At the LDA level, Ba2 La1 Nb1 O6 (Fm-3m, No. 225) shows a calculated energy band gap of 2.98 eV.
At the HSE06@PBE level, Al6 As1 P5 (P-4m2, No. 115) (using the Ga6P5As cell parameters) shows a calculated energy band gap of 2.09 eV.
According to LDA, As1 Cl2 Fe4 P1 (P4mm, No. 99) (treated as non-magnetic) has a calculated energy band gap of 0.00 eV.
Experiment gives unstrained Si3N4 (amorphous) a band gap of 5.0 eV (stoichiometric). According to GFN1-xTB (tight binding), willemite-II Si3N4 (uniaxial [111] strain of +2%, laterally clamped) has a calculated energy band gap of 4.50 eV.